Ga2AsSb(110) contacted by SrSi
functional: r2SCAN with HSE06 band edges
remark: this method failed its lab check
Ec − EF at the interface: 0.07 eV
EF − Ev at the interface: 0.34 eV

tetragonal FePt(101) deposited on cubic SiC2N4(111)
functional: r2SCAN+rVV10 with HSE06 band edges
remark: this method failed a lab check: a barrier's change between two metals on one substrate
Ec − EF at the interface: 2.91 eV
EF − Ev at the interface: 2.65 eV

Pm-3m LaB6(111) on Fd-3m ZnGa2O4(111)
functional: r2SCAN+rVV10 with HSE06 band edges
remark: this method failed a lab check: a barrier's change between two metals on one substrate
Ec − EF at the interface: -0.31 eV
EF − Ev at the interface: 4.73 eV

AlGaN2(0001) contacted by Y3Ge5
functional: r2SCAN with HSE06 band edges
remark: this method failed its lab check
Ec − EF at the interface: 1.65 eV
EF − Ev at the interface: 2.53 eV

Cu(111) in contact with diamond-type C(001)
functional: r2SCAN+rVV10 with HSE06 band edges
Ec − EF at the interface: 4.46 eV

1T'-MoTe2(001) deposited on orthorhombic Sn2S3(001)
functional: r2SCAN+rVV10 with HSE06 band edges
remark: this method failed a lab check: a barrier's change between two metals on one substrate
Ec − EF at the interface: 0.47 eV
EF − Ev at the interface: 0.76 eV

ZnO(10-10) contacted by Mo
functional: r2SCAN with HSE06 band edges
remark: this method failed its lab check
Ec − EF at the interface: -0.04 eV
EF − Ev at the interface: 2.54 eV

Lu3Si5 on Si(110), with segregated Li
functional: r2SCAN with HSE06 band edges
remark: this method failed its lab check
Ec − EF at the interface: 0.29 eV
EF − Ev at the interface: 0.83 eV

tetragonal ZrSiSe(001) deposited on anti-PbCl2-type Cs2S(100)
functional: r2SCAN+rVV10 with HSE06 band edges
remark: this method failed a lab check: a barrier's change between two metals on one substrate
Ec − EF at the interface: 2.81 eV
EF − Ev at the interface: 0.41 eV

Cmcm VB(010) on Pmn21 AgCu2PS4(010)
functional: r2SCAN+rVV10 with HSE06 band edges
remark: this method failed a lab check: a barrier's change between two metals on one substrate
Ec − EF at the interface: 1.58 eV
EF − Ev at the interface: 0.91 eV